First-principles data

Cu(001) on LiGaO2(010) (β-NaFeO2 structure) by r2SCAN+rVV10 (remark: this method failed a lab check: a work of adhesion's change between two substrates) → work of separation 1.35 J/m², work of adhesion (at most twice the metal's surface energy) 1.35 J/m², contact angle 109 degrees
1T'-MoTe2(001)/cubic HfC(100), lattice match 2 by r2SCAN+rVV10 → work of separation 0.518 J/m², shortest distance across 3.04 Å, contact potential 0.403 eV
fcc Al(100)/CsCl-type YbIn(100) by r2SCAN+rVV10 → work of separation 1.98 J/m², shortest distance across 2.88 Å, contact potential 1.40 eV
Fm-3m Pt(111) on I4/mcm Nb5Si3(101) by r2SCAN+rVV10 → work of separation 5.10 J/m², shortest distance across 2.44 Å, contact potential 1.80 eV
hexagonal Ti(0001)/zircon-type TaBO4(110) by r2SCAN+rVV10 (remark: this method failed a lab check: work of separation) → work of separation 3.34 J/m²
F-43m ZnTe(110) on Pm-3m LaAlO3(110) by r2SCAN+rVV10 → work of separation 0.467 J/m², shortest distance across 1.95 Å, interface dipole 0.523 eV
monoclinic CuNbO3(110)/tetragonal HgCdTe2(001) [zincblende (100)] by r2SCAN+rVV10 → work of separation 0.527 J/m², shortest distance across 2.59 Å, interface dipole 0.644 eV
cubic TiRu(100)/cubic TiC(100) by r2SCAN+rVV10 → work of separation 5.03 J/m², shortest distance across 2.02 Å, contact potential -0.487 eV
Im-3m Mo(100) on Fm-3m HfN(100) by r2SCAN+rVV10 → work of separation 5.94 J/m², shortest distance across 2.18 Å, contact potential 1.68 eV
fcc Ag(111)/hexagonal WS2(0001), lattice match 2 by r2SCAN+rVV10 (remark: this method failed a lab check: work of separation) → work of separation 0.653 J/m²
rhombohedral CaCO3(0001)/orthorhombic Ca2Si(100) by r2SCAN+rVV10 → work of separation 1.38 J/m², shortest distance across 2.37 Å, interface dipole -1.23 eV
bcc Na(110)/tetragonal HfH2(101) by r2SCAN+rVV10 → work of separation 0.803 J/m², shortest distance across 2.39 Å, contact potential -0.886 eV
B2 HoRh(100)/α-Bi2Ti4O11(100) by r2SCAN+rVV10 (remark: this method failed a lab check: work of separation) → work of separation 2.65 J/m²
cubic KBr(100)/orthorhombic KO(010) by r2SCAN+rVV10 → work of separation 0.533 J/m², shortest distance across 2.59 Å, interface dipole 0.870 eV
cuprite Cu2O(110)/matlockite-type PbBrF(001) by r2SCAN+rVV10 → work of separation 0.580 J/m², shortest distance across 2.33 Å, interface dipole 0.280 eV
bcc V(110)/bcc Cs(110) by r2SCAN+rVV10 → work of separation 0.995 J/m², shortest distance across 3.49 Å, contact potential 2.78 eV
fluorite-type NiSi2(110)/tetragonal BaTiO3(100) by r2SCAN+rVV10 (remark: this method failed a lab check: work of separation) → work of separation 1.14 J/m²
F-43m BeSe(110) on P63/mmc WSe2(0001) by r2SCAN+rVV10 → work of separation 0.232 J/m², shortest distance across 3.52 Å, interface dipole -0.0377 eV
Im-3m Na(111) on Pm-3m NdZn(111), fit 3 by r2SCAN+rVV10 → work of separation 1.13 J/m², shortest distance across 3.00 Å, contact potential -1.05 eV
rhombohedral KDyS2(10-14)/cubic SrTiO3(110) by r2SCAN+rVV10 → work of separation 0.771 J/m², shortest distance across 2.25 Å, interface dipole -0.0182 eV
orthorhombic CaCl2(010)/anti-Ruddlesden–Popper Ca4Bi2O(001), lattice match 2 by r2SCAN+rVV10 → work of separation 0.350 J/m², shortest distance across 2.70 Å, interface dipole 0.399 eV
P63/mmc Ti(10-10) on I41/amd ZrSiO4(110) by r2SCAN+rVV10 (remark: this method failed a lab check: work of separation) → work of separation 2.59 J/m²
fcc Cu(100)/monoclinic ScTaO4(110) by r2SCAN+rVV10 (remark: this method failed a lab check: work of separation) → work of separation 0.904 J/m²
Fm-3m NbN(100) on Fm-3m Pb(100) by r2SCAN+rVV10 → work of separation 1.02 J/m², shortest distance across 2.60 Å, contact potential -0.902 eV